| Crystal | Space group | System | Theory | Remark | Surface energy σ [J m⁻²] |
|---|---|---|---|---|---|
| Co2AuSn4 | R-3m | (0001) surface, 9.0 Å film | MACE-MPA-0 (machine-learned potential) | - | 0.96 |
| LaZn2As2 | P-3m1 | (10-11) surface, 9.7 Å film | DFT-r2SCAN | - | 0.54 |
| W6Mo | I4/mmm | (100) surface, 7.9 Å film | EAM (force field) | - | 2.92 |
| Ru$_{2}$WZn(110) surface | P4/mmm | 8.6-Å-thick slab | optB88-vdW | doubtful: it includes the strain energy of another functional's geometry | 2.41 |
| Au$_{4}$HfSc(010) surface | C2/m | 7.0-Å-thick slab | DFT-PBEsol | - | 2.01 |
| Ti3Sb | Pm-3m | (111) surface, 4.7 Å film | DFT-PBEsol | - | 1.48 |
| Ge$_{2}$OSc$_{4}$(100) surface | I4/mmm | 6.2-Å-thick slab | DFT-r2SCAN | - | 1.35 |
| Au$_{3}$Cu$_{2}$Pd$_{3}$(100) surface | Immm | 3.9-Å-thick slab | vdW-DF3-opt2 | doubtful: it includes the strain energy of another functional's geometry | 1.72 |
| YbGa | Pm-3m | (110) surface, 12.4 Å film | DFT-r2SCAN | doubtful: two programs disagree under PBEsol | 0.88 |
| Cu$_{4}$Y(001) surface | I4/mmm | 8.9-Å-thick slab | DFT-r2SCAN | - | 1.25 |
| ordered Cd$_{0.2}$Hg$_{0.6}$Zn$_{0.2}$Te(100) surface | Imm2 | 6.8-Å-thick slab | DFT-PBEsol | - | 0.24 |
| H$_{4}$K$_{2}$Pt(100) surface | P4$_{2}$/mnm | 11.1-Å-thick slab | DFT-PBEsol | - | 0.23 |
| Ca2Au2Zn | P4/mbm | (100) surface, 11.0 Å film | DFT-PBEsol | - | 0.82 |
| CuO$_{8}$P$_{2}$Zn$_{2}$(001) surface | P$\bar{1}$ | 12.3-Å-thick slab | vdW-DF-C09 | doubtful: it includes the strain energy of another functional's geometry | 0.63 |
| La$_{4}$N$_{2}$O(11$\bar{2}$0) surface | R$\bar{3}$m | 7.2-Å-thick slab | DFT-r2SCAN | - | 0.93 |
| RhRu$_{5}$(10$\bar{1}$0) surface | R32 | 4.0-Å-thick slab | PET-OMat-S (machine-learned potential) | - | 3.00 |
| PtRh$_{3}$(100) surface | I4/mmm | 9.5-Å-thick slab | r2SCAN+D3(BJ)-ATM | - | 2.80 |
| MgPdRhZn(110) surface | F$\bar{4}$3m | 8.6-Å-thick slab | HISS+SOC | doubtful: it includes the strain energy of another functional's geometry | 1.54 |
| CoRh$_{4}$V$_{4}$(001) surface | I4/mmm | 5.5-Å-thick slab | MACE-MPA-0 (machine-learned potential) | - | 2.39 |
| Ca$_{2}$O$_{8}$SnTi$_{2}$(110) surface | C2/m | 10.5-Å-thick slab | rigid-ion Morse (force field) | - | 1.16 |
| ordered Cd$_{0.5}$Hg$_{0.5}$S$_{0.25}$Te$_{0.75}$(11$\bar{2}$0) surface | R3m | 11.2-Å-thick slab | Stillinger-Weber (force field) | - | 0.50 |
| ordered Mg$_{0.75}$Zn$_{0.25}$Ga(100) surface | Immm | 4.5-Å-thick slab | r2SCAN+SOC | doubtful: it includes the strain energy of another functional's geometry | 0.65 |
| Cs$_{2}$FeH$_{6}$Na(11$\bar{2}$0) surface | P$\bar{3}$m1 | 12.3-Å-thick slab | optPBE-vdW | doubtful: it includes the strain energy of another functional's geometry | 0.28 |
| BiCdCl$_{6}$K(11$\bar{2}$0) surface | P312 | 10.4-Å-thick slab | HSE12s | doubtful: it includes the strain energy of another functional's geometry | 0.18 |